First-principles data

Formula	Symmetry	Functional	Remark	Result
Rb2PmHoS4	P2/m	HSE06	4f levels left out	computed bandgap 3.14 eV
MnNiRhPt	Pmmm	r2SCAN	-	μ_0M_s 0.28 T; spin polarization ratio at the Fermi level -30 %
Ru2Ge	Pnma	r2SCAN	-	electric field gradient V_zz at Ge 6.76 ×10²¹ V/m²; asymmetry parameter η of the Ge EFG tensor 0.12; abs(C_Q) for Ge 32.0 MHz; max. NQR freq. (Ge) 5.33 MHz
CaNi2O4	P-1	r2SCAN+U	-	conduction-band effective mass 1.60 m0